DFT results

[vdW-DF2] rock-salt ScN in #225, (001) surface, 11.2-Å-thick slab: E_vac − E_CBM = 3.58 eV